Computed values

## Sn3S4Se2 (space group P3m1)
rVV10 results
VRH shear modulus G: 19.28 GPa
Young's modulus (Voigt–Reuss–Hill average): 49.04 GPa
C11: 106.2 GPa
C12: 31.59 GPa
C13: 17.91 GPa

## Y2MoWO8 (space group C2)
MACE-MPA-0 (machine-learned potential) results
VRH shear modulus G: 59.51 GPa
Young's modulus (Voigt–Reuss–Hill average): 156.1 GPa
largest normal-mode wavenumber at the simulation cell's Brillouin-zone center: 774.1 cm^-1
Poisson's ratio (Voigt–Reuss–Hill average): 0.311
longitudinal sound velocity vl (polycrystalline): 5.858 km s⁻¹
transverse sound velocity vt of the polycrystalline aggregate: 3.067 km s⁻¹